adsorbed HI on Me-amd-precovered (3.1 nm⁻²) Ru(0001), 1.59 nm² cell, Me-amd: N,N'-dimethylacetamidinate by RPBE//rev-vdW-DF2 (remark: the same calculation in rev-vdW-DF2 missed its lab check on clean surfaces) → adsorbate binding energy (negative = attractive) 0.18 eV
the aqueous cleavage of the Si-O bond of Si(NH2)2(OH)-OSiH3 (a cluster model of silicon oxynitride) by HF with HCl, 3 further explicit waters, etchant at 1 mol/L, its parts already together, associative path by LC-ωPBE-D3(BJ)/SMD//B3LYP-D4 (remark: this method missed its lab check) → ΔG(separated reactants → reactant complex) at 25 °C -22.9 kJ mol⁻¹, Gibbs energy of activation for TS1 measured from the separated reactants (Si-F formation and H transfer, 25 °C) -7.9 kJ mol⁻¹, Gibbs free energy of the first intermediate (adduct) relative to the separated reactants at 25 °C -59.2 kJ mol⁻¹, relative Gibbs energy of the adduct INT2 (25 °C, separated reactants as zero) -44.0 kJ mol⁻¹, ΔG‡ of TS3 (step with 3 H transfers) with respect to the separated reactants at 25 °C -43.3 kJ mol⁻¹, relative free energy ΔG of the adduct INT3 at 25 °C with the separated reactants as reference -104.4 kJ mol⁻¹
beta-gallium oxide (space group C2/m), magnesium–magnesium complex (Mg(Ga)–Mg(Ga)), charge +1, spin 3/2, on the Ga site with 6 O at a mean 2.00 Å and the Ga site with 6 O at a mean 2.00 Å, about C1 symmetry, nucleus: O with 2 Ga at 1.91 to 2.12 Å and 1 Mg at 2.15 Å, with the most spin by r²SCAN on HSE06 geometries (remark: in a test radical the isotropic part was over 25% off the all-electron value) → ¹⁷O A_iso -31.5 MHz, ¹⁷O dipolar hyperfine coupling T (A∥ = a_iso + 2T) -38.3 MHz
reaction Ni(CH2CHCH2)2* → Ni(CH2CHCH2)* + CH2CHCH2* on Ni-terminated δ-Ni2Si(100) (axes b < a < c) precovered with 2.9 N(CH3)2 per nm², surface cell area 1.05 nm² by optB88-vdW//rev-vdW-DF2 (remark: the same calculation in rev-vdW-DF2 missed its lab check on clean surfaces' barriers; the layer rearranges into a higher form than its reference, and a lower one may exist; the clean surface was searched harder than the layer; DFT didn't follow the whole path; it binds differently on the clean surface) → transition-state energy relative to that on the clean surface, both referenced to the gas phase 1.53 eV
monoclinic (P21/c) ZrO2 with Ba on 3.12% of the cation sites and Mo on 3.12% of the cation sites, stress-free, one quasi-random Zr30BaMoO64 cell by DFT-LDA → ε_r^S (static, mean) 21.1, smallest principal component of the clamped static dielectric tensor 17.2, intermediate principal value of the clamped static dielectric tensor 22.0, highest principal static k value at fixed strain 24.0
amorphous oxide of In and Ga in the atomic ratio 2:1, Ga atom (bonded to 4 O at 1.81 to 1.95 Å), no defects, quench #3 by HSE06 on r²SCAN geometries (remark: such values missed their lab check; a learned potential made the glass) → gallium-71 quadrupolar coupling C_Q -11.1 MHz
non-crystalline In–Ga–Zn oxide with [In]:[Ga]:[Zn] = 1:3:6, O atom (of a hydroxyl; neighbours Zn at 2.01 Å (which has 5 O), Ga at 2.06 Å (6 O); H at 0.967 Å; 0.97 Å from the defect) at interstitial H (charge -1; as a hydroxyl; nearest metals Zn at 2.5 Å, Ga at 2.5 Å, Zn at 2.5 Å, Ga at 2.7 Å and Zn at 3.0 Å) by LAK ΔSCF on r²SCAN geometries (remark: a learned potential made the glass; metals trap two of the electrons, and in HSE06 such forms are almost never as stable as charge +1; includes a lasting rearrangement of the glass; without the cell's charged background, about 0.2 eV higher per unit of positive charge) → O 1s XPS binding energy shift vs. the mean over O atoms in the defect-free film 0.78 eV
Co on W's site beside O on Se's site in free-standing monolayer 2H-WSe2 by HSE06 hybrid DFT (remark: such values missed their lab check) → charge-state transition level (-/2-) referenced to the VBM 2.09 eV, charge-state transition level (-/2-) under the CBM -0.02 eV, (-1/-2) charge transition level relative to the vacuum level -3.38 eV